Calculated properties

| crystal | space group | method | refractive index nb at 589 nm | refractive index at 589 nm for light polarized at 12° to a | n at 589 nm along the indicatrix axis 12° from the crystallographic c axis |
|---|---|---|---|---|---|
| Ga2Te5 | Cc | r2SCAN+rVV10 shifted to the HSE06 gap | 3.64 | 5.07 | 4.98 |